[r2SCAN meta-GGA] cubic Mn3IrGe in P213, No. 198: magnitude of CQ(Ge) = 17.7 MHz, highest zero-field quadrupole resonance frequency of the Ge nuclei = 2.92 MHz
[r2SCAN meta-GGA] tetragonal NaCu2PSe4 in I-42m, No. 121: magnitude of CQ(Cu) = 6.12 MHz, highest zero-field quadrupole resonance frequency of the Cu nuclei = 3.06 MHz, phosphorus electric field gradient (Vzz) = 0.58 ×10²¹ V/m², ηQ(P) = 0.00, selenium electric field gradient (Vzz) = 44.7 ×10²¹ V/m², ηQ(Se) = 0.44
[r2SCAN meta-GGA] orthorhombic Ni14RuGa in Amm2, No. 38: magnitude of CQ(Ga) = 20.8 MHz, highest zero-field quadrupole resonance frequency of the Ga nuclei = 10.4 MHz
[r2SCAN meta-GGA] monoclinic Zr6C3ON2 in C2/m, No. 12: magnitude of CQ(N) = 0.270 MHz, highest zero-field quadrupole resonance frequency of the N nuclei = 0.238 MHz
[r²SCAN+rVV10] Cs2PdI2Br2 in Pmm2: magnitude of CQ(Br) = 250 MHz, highest zero-field quadrupole resonance frequency of the Br nuclei = 126 MHz
[r2SCAN meta-GGA] Cr3RuN in Pm-3m: magnitude of CQ(Ru) = 8.70 MHz, highest zero-field quadrupole resonance frequency of the Ru nuclei = 2.61 MHz, nitrogen electric field gradient (Vzz) = -0.21 ×10²¹ V/m², ηQ(N) = 0.00, magnitude of CQ(N) = 0.104 MHz, highest zero-field quadrupole resonance frequency of the N nuclei = 0.078 MHz
[r2SCAN meta-GGA] monoclinic Zr2NiCu in Pm, No. 6: magnitude of CQ(Cu) = 26.4 MHz, highest zero-field quadrupole resonance frequency of the Cu nuclei = 13.2 MHz
[r2SCAN meta-GGA] monoclinic ThTi2O6 in C2/m, No. 12: magnitude of CQ(Ti) = 10.9 MHz, highest zero-field quadrupole resonance frequency of the Ti nuclei = 2.25 MHz
[r2SCAN meta-GGA] orthorhombic ScNiSn2 in Cmcm, No. 63: magnitude of CQ(Ni) = 5.82 MHz, highest zero-field quadrupole resonance frequency of the Ni nuclei = 3.04 MHz
[r2SCAN meta-GGA] monoclinic CrTi2Se4 in C2/m, No. 12: magnitude of CQ(Ti) = 10.3 MHz, highest zero-field quadrupole resonance frequency of the Ti nuclei = 2.16 MHz
[r2SCAN meta-GGA] trigonal BaZr(PO4)2 in P-3m1, No. 164: magnitude of CQ(Zr) = 17.5 MHz, highest zero-field quadrupole resonance frequency of the Zr nuclei = 5.24 MHz, phosphorus electric field gradient (Vzz) = -3.44 ×10²¹ V/m², ηQ(P) = 0.00
[r²SCAN+rVV10] monoclinic BaGaAs in C2/m, No. 12: magnitude of CQ(Ga) = 18.8 MHz, highest zero-field quadrupole resonance frequency of the Ga nuclei = 10.2 MHz, arsenic electric field gradient (Vzz) = 9.56 ×10²¹ V/m², ηQ(As) = 0.76, magnitude of CQ(As) = 71.9 MHz, highest zero-field quadrupole resonance frequency of the As nuclei = 39.3 MHz
[r²SCAN+rVV10] tetragonal RbK2OI in P4/mmm, No. 123: magnitude of CQ(K) = 13.1 MHz, highest zero-field quadrupole resonance frequency of the K nuclei = 6.56 MHz, oxygen electric field gradient (Vzz) = -1.00 ×10²¹ V/m², ηQ(O) = 0.00, magnitude of CQ(O) = 0.619 MHz, highest zero-field quadrupole resonance frequency of the O nuclei = 0.186 MHz
[r2SCAN meta-GGA] monoclinic La4NiGa in C2/c, No. 15: magnitude of CQ(Ga) = 21.2 MHz, highest zero-field quadrupole resonance frequency of the Ga nuclei = 10.7 MHz
[r²SCAN+rVV10] MgZnTe2 in Pnma: magnitude of CQ(Zn) = 4.47 MHz, highest zero-field quadrupole resonance frequency of the Zn nuclei = 1.25 MHz
[r2SCAN meta-GGA] monoclinic Ca3Hf2ZrAs6 in C2/m, No. 12: magnitude of CQ(Zr) = 8.11 MHz, highest zero-field quadrupole resonance frequency of the Zr nuclei = 2.43 MHz
[r²SCAN+U] monoclinic CeMoO4Cl in P21/c, No. 14: magnitude of CQ(Cl) = 6.65 MHz, highest zero-field quadrupole resonance frequency of the Cl nuclei = 3.61 MHz
[r2SCAN meta-GGA] PuMnBe2H8 in P-31m: magnitude of CQ(Be) = 0.765 MHz, highest zero-field quadrupole resonance frequency of the Be nuclei = 0.382 MHz
[r2SCAN meta-GGA] orthorhombic Ca4InGeN2 in Amm2, No. 38: magnitude of CQ(Ge) = 52.6 MHz, highest zero-field quadrupole resonance frequency of the Ge nuclei = 8.77 MHz
[r2SCAN meta-GGA] Ag8Zn2Al in C2/m: magnitude of CQ(Al) = 2.09 MHz, highest zero-field quadrupole resonance frequency of the Al nuclei = 0.600 MHz
[r2SCAN meta-GGA] orthorhombic ScCoGe3 in Cmmm, No. 65: magnitude of CQ(Co) = 31.7 MHz, highest zero-field quadrupole resonance frequency of the Co nuclei = 6.79 MHz
[r²SCAN+U] rhombohedral MgMnGa2O6 in R3, No. 146: magnitude of CQ(Mn) = 1.60 MHz, highest zero-field quadrupole resonance frequency of the Mn nuclei = 0.478 MHz
[r2SCAN meta-GGA] trigonal CaBi2O6 in P-31m, No. 162: magnitude of CQ(Bi) = 143 MHz, highest zero-field quadrupole resonance frequency of the Bi nuclei = 23.9 MHz, oxygen electric field gradient (Vzz) = -11.1 ×10²¹ V/m², ηQ(O) = 0.64, magnitude of CQ(O) = 6.90 MHz, highest zero-field quadrupole resonance frequency of the O nuclei = 1.94 MHz
[r2SCAN meta-GGA] tetragonal HfPt4Zn2Ga in P4/mmm, No. 123: magnitude of CQ(Ga) = 6.92 MHz, highest zero-field quadrupole resonance frequency of the Ga nuclei = 3.46 MHz
[r2SCAN meta-GGA] NbO(AsO4) in P4/n: magnitude of CQ(As) = 26.0 MHz, highest zero-field quadrupole resonance frequency of the As nuclei = 13.0 MHz
[r2SCAN meta-GGA] Hf3Ti2Pt3 in P63/mcm: magnitude of CQ(Ti) = 16.3 MHz, highest zero-field quadrupole resonance frequency of the Ti nuclei = 3.49 MHz
[r2SCAN meta-GGA] SrMnN2 in P21/c: magnitude of CQ(Mn) = 29.0 MHz, highest zero-field quadrupole resonance frequency of the Mn nuclei = 7.89 MHz
[r2SCAN meta-GGA] tetragonal Zr5Ni2Al in I4/mmm, No. 139: magnitude of CQ(Al) = 0.638 MHz, highest zero-field quadrupole resonance frequency of the Al nuclei = 0.191 MHz
[r2SCAN meta-GGA] CoNiP2 in Pmc21: magnitude of CQ(Ni) = 6.93 MHz, highest zero-field quadrupole resonance frequency of the Ni nuclei = 3.70 MHz
[r2SCAN meta-GGA] orthorhombic Zr5Ge2As2 in Cmce, No. 64: magnitude of CQ(As) = 30.4 MHz, highest zero-field quadrupole resonance frequency of the As nuclei = 17.0 MHz
[r2SCAN meta-GGA] Ba2Pd2Au in Immm: magnitude of CQ(Pd) = 234 MHz, highest zero-field quadrupole resonance frequency of the Pd nuclei = 67.6 MHz
[r2SCAN meta-GGA] tetragonal Hf3Mn2Al in P4/mmm, No. 123: magnitude of CQ(Al) = 2.24 MHz, highest zero-field quadrupole resonance frequency of the Al nuclei = 0.673 MHz